{"formula": "Al2Sc", "sg": "Fd-3m", "case": "free-standing 0.65 nm thick (111) film, 5 atomic layers, both faces Al-terminated and cut 1.64 Å above the next Sc layer, 300 K, current along [10-1]", "xc": "RPBE on rescaled r²SCAN geometries", "remark": "not checked against measurements; very sensitive to the Fermi level", "ballistic conductance per unit width for a Fermi level shift of -0.2 eV [G₀/nm]": 5.47, "ballistic conductance per unit width for a Fermi level shift of -0.1 eV [G₀/nm]": 5.98, "ballistic conductance per unit width for a Fermi level shift of +0.1 eV [G₀/nm]": 2.64, "ballistic conductance per unit width for a Fermi level shift of +0.2 eV [G₀/nm]": 2.66}
{"formula": "OsAl", "sg": "Pm-3m", "case": "free-standing 0.64 nm thick (110) film, 3 atomic layers, 300 K, current along [001]", "xc": "PBEsol on rescaled r²SCAN geometries", "remark": "not checked against measurements", "ballistic conductance per unit width [G₀/nm]": 10.8, "ballistic conductance per unit cross-sectional area [×10¹⁵ S/m²]": 1.32, "area-normalized ballistic conductance relative to bulk": 1.04, "(σ/τ)/(σ/τ)_bulk at equal constant τ": 0.605}